Calculations on the etch step (*O)Si(CH3)3 + HCl(g) → (*O)SiCl(CH3)2 + CH4(g) (HCl replacing CH3) on α-cristobalite SiO2(101) with mixed OSiMe3/OH termination (2.4 and 2.4 nm⁻², respectively) (surface area of 1.63 nm² per cell) with rev-vdW-DF2//r2SCAN+rVV10 (remark: r2SCAN+rVV10 missed its lab check on barriers) yield an E(TS) − E(adsorbed state) of 1.74 eV, a transition state energy with respect to the separated reactants of 1.29 eV, a reverse barrier from the adsorbed products of 2.62 eV and an overall barrier height with desorption, max(E_j − E_i) for state j after state i of 1.74 eV.
With HSE06 on r2SCAN geometries, we obtain for an O atom (bonded to 2 Ga and 1 Zn; to 2 Ga and 2 Zn without the defect; 3.37 Å from the defect) at an O vacancy (charge +2; the missing O was bonded to 1 In, 1 Ga and 1 Zn; nearest metals Ga at 1.7 Å, Zn at 2.4 Å, In at 2.9 Å, Zn at 3.1 Å and In at 3.6 Å) in amorphous InGaZnO4 cooled from the melt at 270 K/ps (remark: such values missed their lab check; a learned potential made the glass; the structure isn't a minimum in HSE06) an oxygen-17 quadrupolar coupling C_Q of 6.15 MHz.
Calculations on the reaction CH2NCH2* → CH2NCH* + H* on Ir(111) with harmonic transition-state theory on optB88-vdW//rev-vdW-DF2 (remark: the same calculation in rev-vdW-DF2 missed its lab check on barriers) yield a log10(k_f/s⁻¹) at 200 °C of 8.5, a log10(k_f/s⁻¹) at 300 °C of 9.3, a log10(k_f/s⁻¹) at 400 °C of 9.9 and a lg(k_rev/s⁻¹) at 300 °C, site-normalised, unit coverages of 6.2.
Calculations on cubic W (Im-3m) with r2SCAN + transition-state theory with r2SCAN vibrations (remark: this method missed its lab check on diffusion in compounds, but not in pure metals) yield a diffusion activation energy Q of W for net transport, not tracer diffusion, at 300 °C of 5.50 eV, a log₁₀ of the W diffusivity for net mass transport (not the tracer diffusivity) in cm²/s at 100 °C of -75.5, a log₁₀ of the W diffusivity for net mass transport (not the tracer diffusivity) in cm²/s at 300 °C of -49.6, a log₁₀ of the W diffusivity for net mass transport (not the tracer diffusivity) in cm²/s at 400 °C of -42.4, a frequency factor D_0 for net W transport (not the tracer value) of 0.05 cm²/s and a V_a of D_W (net-transport diffusivity, not tracer) of 0.69 atomic volumes.
With r2SCAN+rVV10, we obtain for pyridine adsorbed on GaN(0001), with OH on three in four of the top Ga atoms and H2O on the rest (coverage 0.95 × 10¹⁴ cm⁻², molecular state) (remark: the slab has an unscreened polarization field; the surface is metastable, as it has a lower form) a net charge of the adsorbed species by Bader partitioning of 0.22 e and a shift in the local vacuum level above the surface upon adsorption of -1.39 eV.
With HSE06, we obtain for an Al_Sn center in rutile SnO2 (P42/mnm) (global-minimum configuration found for each charge state) (remark: not checked against measurements) a charge-state -1 relaxation volume, Fermi level pinned to the valence band edge of -7.4 Å3, a relaxation volume at charge -1, Fermi level at the bottom of the conduction band of -16.2 Å3, a strain derivative of the defect formation energy, dE_f/dε, for biaxial tension in the (001) plane, q = -1, E_F at the VBM of 78 meV/% and a linear coefficient of E_f(ε) for uniaxial stress in the [100] direction, ε > 0 in tension, charge state -1, ε_F at the VBM of 16 meV/%.
Calculations on the etch step (*Ge)(*GeH)(*Si)SiH + HF(g) + HF(g) → (*Ge)(*GeH)(*Si)SiF + HF(g) + H2(g) (HF replacing H, with a second HF as the proton's relay) on Si0.5Ge0.5(100) 2×1 with a single H bonded to each dimer atom (1.22 nm² cell, Si site starting with bonds of 1.49 Å to H, 2.36 Å to another Si, and 2.40 and 2.45 Å to Ge) with HSE06-D3(BJ)//r2SCAN+rVV10 (remark: r2SCAN+rVV10 missed its lab check on barriers; one random arrangement of the alloy) yield an E(TS) − E(adsorbed state) of 1.30 eV, a transition state energy with respect to the separated reactants of 0.82 eV and a reverse barrier from the adsorbed products of 2.07 eV.
Calculations on the gas-phase dissociative electron attachment e⁻ + Mo(allyl)(CO) → Mo(CO)⁻ + allyl with ωB97M-V//ωB97X-D3(BJ) (remark: not checked against measurements; a ground state's spin is unsure; spin-contaminated) yield a thermochemical threshold E_th(0 K) of 2.06 eV.
With vdW-DF2, we obtain for HNMe2 adsorbed on TiN(111), with a full layer of O in the places of the next N, and H on one O in three (coverage 1.08 × 10¹⁴ cm⁻², molecular state) (remark: not checked against measurements; an idealized termination; at best metastable, as a reacted form is lower in r2SCAN+rVV10) a binding energy to the surface (negative if bound) of -0.82 eV.
With r2SCAN with spin–orbit coupling + Boltzmann transport, we obtain for β1-PdZn (remark: the same calculation in r2SCAN missed its lab check) a ρ_ph along the a axis at 295 K of 4.98 μΩ-cm, an electron-phonon resistivity at 295 K along [001] of 2.66 μΩ-cm and a ρ_ph,avg at 295 K (average over directions) of 3.86 μΩ-cm.
Calculations on a C dangling bond (backed by three Si) near the interface of SiO2 on the polar faces of 4H-SiC (0.8 Å into the 4H-SiC from interface 2, the C face, (000-1), of 4H-SiC against SiO2, total charge 0, reaction: C-H → bare C + H on a nearby anion) with r2SCAN (remark: one path at one site in one model; only H's modes are counted, with one too many at the saddle; the same calculation in HSE06 missed its lab check) yield a zero-point energy correction to the forward activation energy, with hydrogen of 0.007 eV, a ΔZPE of the forward barrier for D of 0.005 eV, a zero-point shift of the backward barrier, protium of 0.026 eV, a change in reverse barrier height due to zero-point energy, D case of 0.018 eV, a ΔE_ZPE (reaction, H) of -0.018 eV and a difference in zero-point energy between products and reactants, with deuterium of -0.013 eV.
Calculations on a P_i center in B-Nb2O5 (C2/c) (dopant-favourable growth limit, μ_P − μ_P(elemental) = -1 eV) with r2SCAN with HSE06 band edges (remark: a lower state may be missing; not checked against measurements) yield an E_form at the VBM (q = +4) of -10.27 eV.